Formula	Symmetry	Theory	ρ_calc [g/cm^3]	Signed distance to the hull of all other phases (positive above) [meV/atom]	E_coh [eV/atom]	Total density of states (TDOS) at E_F [per eV per atom]
Fe2PdAl2B2	Cmmm	r²SCAN	6.60	31	5.18	0.27